Computed values

Q: What does DD-PBE0 on HSE06 geometries give for a Sr–F defect pair (Sr_Hf–F_O) in monoclinic HfO2 (space group P21/c) (charge 0, spin 1/2, on the O site with 3 Hf at a mean 2.08 Å, about C1 symmetry, nucleus: Hf with 7 O at 2.04 to 2.23 Å, 3.08 Å from the atom with the most spin) (remark: this charge is never the stable one; the isotropic part lacks core polarization)?
A: The A_iso(¹⁷⁷Hf) is -6.72 MHz and the dipolar ¹⁷⁷Hf hyperfine coupling constant T (A∥ = a_iso + 2T) is -0.30 MHz.

Task: estimate the r2SCAN result for Mg diffusion along the coincidence interface of Ru(0001) with Ti-terminated TiN(111) (matched at 16:13 surface cells, rotated by 13.9°, TiN strained by 0.3% and 0.3%) (remark: this method missed its lab check; an idealized interface).
Answer: Arrhenius activation energy for diffusion along [2-1-10], including any point-defect formation term 3.89 eV, Arrhenius activation energy for diffusion along [01-10], including any point-defect formation term 3.89 eV, activation energy in the easiest direction minus the bulk value -1.01 eV and activation energy of the triple product sδD_gb minus that of bulk diffusion (easiest direction) -1.36 eV

Task: estimate the r2SCAN result for an O atom (bonded to 1 In, 1 Ga and 1 Zn; 3.87 Å from the defect) at interstitial H (charge -1; as a hydroxyl; nearest metals Zn at 2.4 Å, In at 2.7 Å, In at 3.1 Å, Ga at 3.1 Å and Ga at 3.2 Å) in amorphous In-Ga-Zn oxide (In:Ga:Zn = 4:1:1) (remark: such values missed their lab check; a learned potential made the glass; it may ionize in a larger cell; metals trap two of the electrons, and in HSE06 such forms are almost never as stable as charge +1; includes a lasting rearrangement of the glass).
Answer: NQCC C_Q for ¹⁷O 5.75 MHz and quadrupole asymmetry parameter η 0.24

Task: estimate the HSE06 + transition-state theory with a kT/h prefactor result for near-interface N vacancy in Al2SiO5/GaN(0001) (6.2 Å into the GaN from interface 2, the N face, (000-1), of GaN against Al2SiO5, total charge +2, reaction: H in the N vacancy → the vacancy + H on a nearby anion) (remark: one path at one site in one model; the products have a lower arrangement; not checked against measurements).
Answer: log10(k_reverse [s⁻¹]) at 125 °C, incl. ZPE 3.3 and log10(k_reverse [s⁻¹]) at 400 °C, incl. ZPE 7.4

Task: estimate the TASK result for interstitial hydrogen near the interface between GeO2 and Ge(110) (0.9 Å from interface 2 in a-GeO2, bonded to 1 O for q = +1 and to 1 O for q = -1) (remark: one site in one model; shallow levels aren't counted; includes a wider rearrangement of the stack; the H stays a proton, with its electrons on the stack's own atoms).
Answer: stable charge state at the Ge VBM 1 e and stable defect charge at the n-type limit of the Ge gap (E_F = E_CBM) -1 e

Q: What does ωB97M-V//ωB97X-D3(BJ) give for the gas-phase dissociative electron attachment e⁻ + FeCpMe(CO)2 → FeCp(CO)2 + CH3⁻ (remark: not checked against measurements)?
A: The 0 K thermochemical threshold energy is 1.76 eV.

Task: estimate the r2SCAN result for Si on Al's site near the interface of Al2O3 on Si(001) (depth 3.6 Å in a-Al2O3 from interface 2, the lower face of Si(001), with 4 O nearest neighbours) (remark: one site in one model; shallow levels aren't counted; includes a wider rearrangement of the stack).
Answer: charge state of lowest formation energy over the whole Si band gap 1 e

Task: estimate the r²SCAN molecular dynamics result for a recoiling Se atom in WSe2 (2H polytype, bonded to 3 W, 150-atom cell at 0 K, at r2SCAN+rVV10's lattice, kicked about 3° off the line of one of its bonds, towards that neighbour, 3° from pointing at a bonded neighbour, 46° from the c axis, on a line that passes 0.1 Å from the W atom 2.5 Å ahead, one trajectory after a recoil of 35.7 eV).
Answer: residual Se vacancy count 0.00, residual W vacancy count 1, total number of atoms left in interstitial, off-lattice or antisite positions 2, number of atoms relocated to another lattice site of their own species 0.00 and final PKA distance d_final from its starting site 0.1 Å

Q: What does RPBE ΔSCF on r²SCAN+rVV10 geometries give for a Cl atom (in ClH2Si; bonded to Si) of the adsorbed product of the step SiH2Cl2 → SiH2Cl* + Cl* on bare (111)-oriented gold surface (adsorption density 0.86 nm⁻²) (remark: not checked against measurements; the real surface's full reconstruction is left out; the product may have lower forms)?
A: The Cl 2p3/2 BE shift (after adding the work function of the surface without adsorbates, reference: Cl attached to Si in SiH2Cl2 vapor) is -2.64 eV.

Task: estimate the ωB97M-V/C-PCM//B3LYP-D4 result for the reaction of H2O with Si(OH)3(SiH2SiH3) in water to give Si(OH)4 and Si2H6 (1 mol dm⁻³ in pure water, undissociated forms, no explicit solvent) (remark: checked against only a few measurements).
Answer: free-energy change ΔG from reactants to products at 25 °C -130.4 kJ/mol

Task: estimate the rev-vdW-DF2 result for Rh(acac)(CO)2 adsorbed on Rh(111) precovered with 3.8 CO per nm² (1.57 nm² cell, acac: acetylacetonate).
Answer: shortest bond between an Rh atom of the adsorbate and an Rh atom of the surface 2.50 Å, minimum bond length from adsorbed-species carbon to surface rhodium 1.94 Å, minimum bond length from adsorbed-species oxygen to surface rhodium 2.25 Å, longest C-C bond length in the adsorbate 1.50 Å, largest Rh-O bond length inside the adsorbate 2.17 Å and largest C-O bond length inside the adsorbate 1.32 Å

Task: estimate the RPBE on rescaled r²SCAN geometries result for Cl at an interstitial site in hafnium boride HfB2 (space group P6/mmm) (in equilibrium with HCl and H2 at 1 bar each, compound phases excluded) (remark: not checked against measurements).
Answer: log₁₀ solubility of Cl (Cl/host atomic ratio) at 100 °C -182.3, log₁₀ solubility of Cl (Cl/host atomic ratio) at 400 °C -103.6 and log₁₀ solubility of Cl (Cl/host atomic ratio) at 800 °C -66.9

Task: estimate the DD-PBE0 on HSE06 geometries result for Cr on Al's site in wurtzite AlN (space group P63mc) (charge -1, spin 2, about C3v symmetry, nucleus: N with 4 Al at 1.87 to 1.90 Å, 4.8 Å from the atom with the most spin, mean of 6 alike).
Answer: ¹⁴N isotropic hyperfine coupling constant 0.41 MHz, ¹⁴N dipolar HFCC A_dip (A∥ = A_iso + 2A_dip) 0.08 MHz, quadrupolar coupling constant C_Q for nitrogen-14 -0.32 MHz and Voronoi atomic spin population ρ 0.003 electrons

Q: What does r²SCAN on HSE06 geometries give for Ru on In's site in bixbyite In2O3 (space group Ia-3) (charge +1, spin 1, on the In site with 6 O at a mean 2.18 Å, about Ci symmetry, nucleus: In with 6 O at 2.12 to 2.29 Å, 3.34 Å from the atom with the most spin, mean of 2 alike)?
A: The Voronoi atomic spin population ρ is 0.010 electrons.

Task: estimate the PBEsol result for oxygen grain boundary diffusion in fcc iridium at the Σ9 (221)[1-10] symmetric tilt GB (remark: the same calculation in r2SCAN missed its lab check).
Answer: activation energy for migration of interstitial O along [1-10] 0.16 eV and activation energy for migration of interstitial O along [11-4] 2.05 eV

Task: estimate the HSE06 result for S on C's site next to interstitial N in 4H-SiC (space group P63mc) (on the hexagonal site of C, net spin 1 μB at charge 0 and 0 μB at charge -1, in a metastable form at charge -1) (remark: one charge is never the lowest (negative U); one charge would lose its carrier to a band; such barriers missed their lab check, and real ones can be far lower).
Answer: classical electron-capture energy barrier from the crossing of the configuration-coordinate curves, initial charge 0 0.07 eV and nonradiative electron capture barrier in the Marcus approximation, charge state 0 before capture 0.07 eV

Q: What does ωB97M-V/C-PCM//B3LYP-D4 give for Ge(SiH3)3–SiH3 + H2O (aqueous Ge–Si cleavage assisted by H3PO4, SiGe cluster model) (with 3 extra water molecules treated explicitly, 1 mol L⁻¹ etchant, direct pathway involving no adduct) (remark: this method missed its lab check; the change with temperature is unreliable; ωB97M-V's barriers for Ge and SiGe are far above those from measured etch rates)?
A: The common logarithm of the transition-state theory (TST) rate per bond per second in 1 molar etchant at 80 °C is -18.9 and the common logarithm of the transition-state theory (TST) rate per bond per second in 1 molar etchant at 160 °C is -14.5.

Task: estimate the r2SCAN result for a freestanding nanowire (growth direction [2-1-10], diameter 1.17 nm) of vanadium silicide VSi2 (space group P6222) (39 atoms/cell, cell formula V13Si26) (remark: partly reconstructed from the ideal cut; magnetic here, unlike the bulk, perhaps spuriously).
Answer: mean change in bond length after relaxation, relative to the as-cut structure -0.2 % and maximum wire width measured from nucleus to nucleus 11.1 Å

Task: estimate the HSE06 result for interstitial W in InAlP2 (space group P-4m2) (remark: a lower state may be missing; this method missed its lab check on levels).
Answer: zero-phonon line energy E_ZPL for capture of a hole by the defect with charge 0 1.28 eV, structural relaxation energy after a defect of charge 0 captures a hole 0.18 eV, mean phonon energy ħω for hole capture at q = 0 32 meV, Huang–Rhys factor S (lower bound, hole capture, q = 0) 5.8, classical barrier height E_b for nonradiative h⁺ capture at q = 0 1.64 eV and vertical emission energy for radiative hole capture by the 0 state 1.10 eV

Task: estimate the optB88-vdW//rev-vdW-DF2 result for atomic Co adsorbed on Al/Co-terminated CoAl(110) precovered with 6.6 Cl per nm² (0.91 nm² cell) (remark: the same calculation in rev-vdW-DF2 missed its lab check on clean surfaces).
Answer: E_f vs. bulk Co 0.84 eV

Q: What does r²SCAN-D4/SMD//B3LYP-D4 give for the reaction of NH2OH with Si(GeH3)4 in water to give Si(GeH3)3(ONH2) and GeH4 (1 mol dm⁻³ in pure water, undissociated forms, no explicit solvent) (remark: checked against only a few measurements)?
A: The free-energy change ΔG from reactants to products at 25 °C is -29.5 kJ/mol.

Q: What does B2GP-PLYP-D3(BJ)//ωB97X-D3(BJ) give for the gas-phase ion-pair formation e⁻ + AlCl2(NMe2) → AlCl2⁻ + NMe2⁺ (rearranged) + e⁻ (remark: not checked against measurements)?
A: The 0 K thermochemical threshold energy is 7.50 eV.

Q: What does r2SCAN give for InGaZnO4 (R3m) with Sb on 4% of the Zn sites (4.9×10²⁰ cm⁻³) (crystal with Ga and Zn in separate layers, periodic array of neutral dopants, at the undoped r2SCAN lattice, site symmetry m, no spin-orbit coupling) (remark: not checked against measurements)?
A: The electron–dopant scattering potential (rms matrix element × cell volume) for states 0.50 Å⁻¹ apart and 0.80 eV from the band edge is 180 eV Å³.

Q: What does ωB97M-V/SMD//B3LYP-D4 with 12 explicit outer waters plus a DLPNO-CCSD(T) correction found without them give for the ligand-exchange equilibrium [Ge(C2H3O2)(OH)4]⁻ + C2H4O2 ⇌ [Ge(C2H3O2)2(OH)3]⁻ + H2O in water (ligand, in any protonation state: acetate) (remark: not checked against measurements, and ωB97M-V/SMD's mean absolute error on binding constants is 2.5 log units)?
A: The logarithmic equilibrium constant log K at 25 °C is 0.9.

Q: What does DD-PBE0 on HSE06 geometries give for substitutional Au on the In site in zincblende InP (charge +1, spin 3/2, about Td symmetry, nucleus: P with 1 Au at 2.45 Å and 3 In at 2.58 Å, 2.45 Å from the atom with the most spin, mean of 4 alike) (remark: the ground state is unsure)?
A: The Voronoi atomic spin population ρ is 0.317 electrons.

Q: What does r²SCAN on r²SCAN+rVV10 geometries give for an N atom (in FN; bonded to F, and to O of the surface) of reacted NF3 (split into FN (on O) and 2 × F (on Zn)) on adsorbate-free wurtzite-type ZnO(10-10) (adsorption density 0.75 nm⁻²) (remark: other products may be lower)?
A: The ground-state partial charge on N from Bader analysis is 0.89 e.

Task: estimate the r2SCAN result for an O atom (bonded to 4 Zn; 2.64 Å from the defect) at an O vacancy with one H 2.5 Å away (charge -1; as H on metal; the missing O was bonded to 1 In and 3 Zn; the metals nearest to the vacant site are In at 1.6 Å, Zn at 1.8 Å, Zn at 1.8 Å, Zn at 2.1 Å and In at 3.4 Å) in amorphous In-Zn oxide (In:Zn = 1:2) (remark: such values missed their lab check; a learned potential made the glass; it may ionize in a larger cell; metals trap two of the electrons, and in HSE06 such forms are almost never as stable as charge +1).
Answer: NQCC C_Q for ¹⁷O -1.89 MHz and quadrupole asymmetry parameter η 0.36

Q: What does HSE06 give for a N–Ge defect pair (N_O–Ge_Ga) in beta-Ga2O3 (space group C2/m) (charge-state-specific ground-state geometry) (remark: its two charges lie on unlike sites or axes; not checked against measurements)?
A: The (+1/0) donor level above the valence band is 1.77 eV, the pressure dependence of the (+1/0) level above E_V, d(E_T − E_V)/dP is 0 meV/GPa and the rate of change with pressure of E_C − E_T for the (+1/0) level is 46 meV/GPa.

Task: estimate the HSE06 result for Pb on Si's site in alpha-quartz SiO2 (space group P3221) (charge -1, spin 1/2, about C1 symmetry, nucleus: O with 1 Si at 1.57 Å and 1 Pb at 2.11 Å, 2.11 Å from the atom with the most spin).
Answer: p-orbital spin population in the atom's PAW sphere 0.048 electrons

Q: What does rev-vdW-DF2 give for the dissociation of adsorbed SiH2Cl2 into adsorbed SiH2Cl and adsorbed Cl on the Si-terminated (110) surface of Mo3Si precovered with 8.9 Cl per nm² (cell cross-section 1.35 nm^2) (remark: this method missed its lab check on clean surfaces' barriers; the layer rearranges into a higher form than its reference, and a lower one may exist; DFT didn't follow the whole path; it binds differently on the clean surface)?
A: The ΔE_TS relative to the clean surface (gas-phase reference for both) is 3.94 eV.

Task: estimate the ωB97X-D3(BJ) result for the product complex of the gas-phase protolysis MnCp2 + CH3C(O)OH → Mn(CH3C(O)O)Cp + CpH (sextet).
Answer: d(Mn–C) for the bond broken by the reaction 2.68 Å, Mayer bond index of the Mn-C bond that the reaction cleaves 0.28, d(H–O) for the bond broken by the reaction 2.58 Å, Mayer bond index of the H-O bond that the reaction cleaves 0.00, d(Mn–O) for the bond formed by the reaction 2.15 Å and Mayer bond order (MBO) of the Mn–O bond created during the reaction 0.88

Task: estimate the harmonic transition-state theory on r²SCAN+rVV10//rev-vdW-DF2 result for *MoO2Cl2 → *MoOCl2 + *O on Mo(321) predosed with aluminum to 5.4 atoms nm⁻² (cell cross-section 1.11 nm^2) (remark: the same calculation in rev-vdW-DF2 missed its lab check on clean surfaces' barriers; it may split as it lands; may be too fast, as any rise to the separated fragments isn't counted).
Answer: log10 k_fwd (s⁻¹) at 200 °C 7.9, log10 k_fwd (s⁻¹) at 300 °C 8.8 and log10 k_fwd (s⁻¹) at 400 °C 9.4